DFT results

Compound; Space group; Theory; Result
Rb₂NaInSb₂; Ibam; r2SCAN+rVV10; "Bader volume averaged over Rb sites 32.6 Å3; Bader volume averaged over Na sites 10.7 Å3; Bader volume averaged over In sites 25.7 Å3; Bader volume averaged over Sb sites 56.9 Å3"
PbGa₂Se₂S₂; Cccm; r2SCAN+rVV10; "Bader volume averaged over Pb sites 25.0 Å3; Bader volume averaged over Ga sites 12.9 Å3; Bader volume averaged over Se sites 31.3 Å3; Bader volume averaged over S sites 28.5 Å3"
AgAuGa₂S₄; I4̄; r2SCAN; "Bader volume averaged over Ag sites 21.3 Å3; Bader volume averaged over Au sites 24.9 Å3; Bader volume averaged over Ga sites 12.5 Å3; Bader volume averaged over S sites 24.8 Å3"
NaLiPdF5; C2/c; r2SCAN; "Bader volume averaged over Na sites 9.5 Å3; Bader volume averaged over Li sites 3.0 Å3; Bader volume averaged over Pd sites 12.2 Å3; Bader volume averaged over F sites 16.4 Å3"
Ba₃SnGe₂O₈; P3̄m1; r2SCAN; "Bader volume averaged over Ba sites 24.6 Å3; Bader volume averaged over Sn sites 17.1 Å3; Bader volume averaged over Ge sites 8.0 Å3; Bader volume averaged over O sites 16.0 Å3"
Fe₃RhO; Pm3̄m; r2SCAN; "Bader volume averaged over Fe sites 10.5 Å3; Bader volume averaged over Rh sites 18.9 Å3; Bader volume averaged over O sites 7.9 Å3"
V₁₂Ga₃P; Pmmm; r2SCAN; "Bader volume averaged over V sites 11.9 Å3; Bader volume averaged over Ga sites 17.3 Å3; Bader volume averaged over P sites 17.7 Å3"
YScIn; I4mm; r2SCAN; "Bader volume averaged over Y sites 22.1 Å3; Bader volume averaged over Sc sites 18.3 Å3; Bader volume averaged over In sites 36.0 Å3"
Pb₃O₂(SO₃); Cmc2₁; r2SCAN+rVV10; "Bader volume averaged over Pb sites 24.4 Å3; Bader volume averaged over S sites 11.4 Å3; Bader volume averaged over O sites 14.0 Å3"
Sr₂La₂CoFeO₈; Pm; r2SCAN+U; "Bader volume averaged over Sr sites 15.7 Å3; Bader volume averaged over La sites 18.2 Å3; Bader volume averaged over Co sites 7.6 Å3; Bader volume averaged over Fe sites 7.1 Å3; Bader volume averaged over O sites 13.1 Å3"
BaCuCrSe₃; P2₁/m; r2SCAN; "Bader volume averaged over Ba sites 26.6 Å3; Bader volume averaged over Cu sites 13.1 Å3; Bader volume averaged over Cr sites 11.2 Å3; Bader volume averaged over Se sites 29.7 Å3"
Cs₂RbGaO₃; C2/m; r2SCAN; "Bader volume averaged over Cs sites 33.1 Å3; Bader volume averaged over Rb sites 25.9 Å3; Bader volume averaged over Ga sites 9.7 Å3; Bader volume averaged over O sites 18.3 Å3"
Tl₂InI₃; Immm; r2SCAN+rVV10; "Bader volume averaged over Tl sites 33.6 Å3; Bader volume averaged over In sites 32.4 Å3; Bader volume averaged over I sites 50.0 Å3"
SmRu₂Ge₂; I4/mmm; r2SCAN; "Bader volume averaged over Sm sites 18.3 Å3; Bader volume averaged over Ru sites 18.9 Å3; Bader volume averaged over Ge sites 16.9 Å3"
La2Pd2Zn; P4/mbm; r2SCAN; "Bader volume averaged over La sites 22.6 Å3; Bader volume averaged over Pd sites 24.6 Å3; Bader volume averaged over Zn sites 24.2 Å3"
Tl₃Nd₂YTe₆; C2/m; r2SCAN+rVV10; "Bader volume averaged over Tl sites 32.1 Å3; Bader volume averaged over Nd sites 21.5 Å3; Bader volume averaged over Y sites 16.8 Å3; Bader volume averaged over Te sites 44.6 Å3"